First-principles data

When the (11-20) surface of PdAgSn2 (P-3m1, #164) (thickness t = 10.4 Å) is calculated with r2SCAN meta-GGA, the surface energy γ is 0.86 J/m2.

We ran HISS on the (10-11) surface of ScCr6Ge6 (P6/mmm, #191) (thickness t = 3.8 Å) and found that its work function is 4.78 eV.

We ran HSE06 hybrid DFT on Pb7Se6Te (C2/m, #12) and found that its formation energy from the elements is -0.58 eV/atom.

We ran r²SCAN-L on Pt_Ag[0] (next to 6 Ag and 6 Pt) in Pt4Ag5 (I4/mmm, #139) (in the silver-rich limit, using a cell of 27 atoms) (remark: doubtful: it includes the strain energy of another functional's geometry) and found that its E_f is 0.08 eV.

We ran r2SCAN meta-GGA on KNa3Cu4S4 (C2/m, #12) and found that its formation energy from the elements is -0.81 eV/atom.

We ran rev-vdW-DF2 on PdNi7GeSi7 (Pm, #6) and found that its density of states within about 0.4 eV of the Fermi energy is 0.295 states/eV per atom.

When YPt5Al2 (Fmmm) is calculated with SOGGA11, the calculated electronic band gap is 0.00 eV.

When Br_Cl in Na3InCl6 (R-3, #148) (sublattice concentration 1/18) is calculated with HSE06 hybrid DFT, the substitutional energy is 0.36 eV.

We ran HSE06 hybrid DFT on a neutral Ga vacancy (10-fold site) in BaCo2Ga9 (P6/mmm) (24-atom cell) and found that its density of states within about 0.4 eV of the Fermi energy is 0.250 states/eV per atom.

We ran DFT (PBEsol) on SnPtGe (F-43m, #216) and found that its density of states within about 0.2 eV of the Fermi energy is 0.404 states/eV per atom, its ⟨v_F⟩ is 7.805 10⁵ m/s, its G_Hill is 17.81 GPa, its modulus of elasticity (Hill average) is 50.84 GPa, its elastic constant C11 is 150.2 GPa and its elastic constant C12 is 100.1 GPa.

When the (10-10) surface of GaAl2N3 (P31m, #157) (thickness t = 4.7 Å) is calculated with DFT (PBEsol), the surface energy γ is 2.25 J/m2.

We ran MS-PBEl on P_S (site 1 of 2) in In3Ga3S2Te4 (Cm, #8) (sublattice concentration 1/6) (remark: doubtful: it includes the strain energy of another functional's geometry) and found that its substitutional energy is 1.76 eV.

We ran DFT (PBEsol) on Mg3CdZn2Te3S3 (Pm, #6) and found that its effective mass of electrons is 0.15 m0.

We ran DFT-LDA on the (110) surface of K2Li2SnTe4 (Fmm2, #42) (thickness t = 8.6 Å) and found that its calculated minimum vertical band gap is 1.381 eV.

We ran MACE-MPA-0 (machine-learned potential) on the (001) surface of Pd2Ni (I4/mmm, #139) (thickness t = 5.4 Å) and found that its surface energy γ is 1.47 J/m2.

When the (10-10) surface of CaCu2Al (P63/mmc, #194) (thickness t = 10.9 Å) is calculated with r²SCAN+D3(BJ)-ATM, the surface energy γ is 1.61 J/m2.